Computed values

Compound & Symmetry & Case & Functional & Result \\
\hline
Ba$_{2}$Au$_{2}$CS & P$\bar{6}$m2 & on the lattice of Ba2Ag2CS & r²SCAN & average distance from each atom to its closest neighbor 2.722 Å; average distance from the Au site to its 3 nearest neighbors 2.498 Å \\
HfTa$_{4}$C$_{5}$ (tetratantalum hafnium pentacarbide) & C2/m & +1.5% shear strain between [010] and [001] & PBEsol & average distance from each atom to its closest neighbor 2.215 Å; distance from carbon to the closest atom in its first coordination shell 2.209 Å; maximum first-shell bond length around carbon 2.278 Å \\
Hg2Cd2SeSTe2 & Pmm2 & on the lattice of Hg2Zn2SeSTe2 & LDA & average distance from each atom to its closest neighbor 2.529 Å; average distance from the Cd site to its 4 nearest neighbors 2.575 Å \\
W$_{3}$Mo$_{2}$Si$_{10}$ & Fmmm & +4.5% uniaxial strain along [100], other dimensions held & PBEsol & average distance from each atom to its closest neighbor 2.585 Å; distance from molybdenum to the closest atom in its first coordination shell 2.595 Å; maximum first-shell bond length around molybdenum 2.692 Å \\
B2 AuZn & Pm-3m & +4.5% shear strain between [001] and [110] & PBE & average distance from each atom to its closest neighbor 2.702 Å; distance from gold to the closest atom in its first coordination shell 2.702 Å; maximum first-shell bond length around gold 2.819 Å \\
berlinite aluminum orthophosphate & - & +1.2% shear strain between [1-100] and [11-20] & PBE & average distance from each atom to its closest neighbor 1.574 Å; distance from phosphorus to the closest atom in its first coordination shell 1.538 Å; maximum first-shell bond length around phosphorus 1.540 Å \\
Sr$_{2}$SnTiO$_{6}$ & P4/mmm & on the lattice of Sr2SnZrO6 & PBE & average distance from each atom to its closest neighbor 2.200 Å; average distance from the Ti site to its 6 nearest neighbors 2.041 Å \\
WSSe & P3m1 & +2.4% biaxial strain in the (0001) plane, other dimensions held & PBE+D3(BJ) & average distance from each atom to its closest neighbor 2.478 Å; distance from sulfur to the closest atom in its first coordination shell 2.430 Å; maximum first-shell bond length around sulfur 2.440 Å \\